Simulation summary

α-cristobalite SiO2(101) surface with 4.9 single silanol groups per nm², band of the Hf-O stretch of O bonded to Ge and Hf (mixed with the skeletal bend at Ge bonded to four O; one mode per cell) at the reacting site after the step Ge-O-H* + Hf(NMe2)4 → Ge-O-Hf(NMe2)3* + HNMe2 (earlier: GeCl4 binds at O-H and loses Cl as HCl, then H2O replaces the grafted group's Cl with OH, releasing HCl (three times)), 1.6 nm² supercell by PBEsol (remark: not checked against measurements; the product may have lower forms; less sure, as it couples to atoms that were held; rough, from few k-points) → IR intensity per cell summed over both in-plane directions 120 km/mol